DFT results

[r²SCAN] Ca₂BiF₂ in I4/mmm: color coordinate L* = 84, a* (CIELAB colour) = -15, CIE 1976 b* coordinate = 57, CIELAB chroma = 60
[r²SCAN] Ca₄InSn₃ in Pmm2: color coordinate L* = 74, a* (CIELAB colour) = -5, CIE 1976 b* coordinate = -1, CIELAB chroma = 5
[r²SCAN] HfZrPt₄Zn₂ in P4/mmm: color coordinate L* = 79, a* (CIELAB colour) = -1, CIE 1976 b* coordinate = 0.00, CIELAB chroma = 1
[r²SCAN] YAg₃ in Pmmn: color coordinate L* = 81, a* (CIELAB colour) = -1, CIE 1976 b* coordinate = 10, CIELAB chroma = 10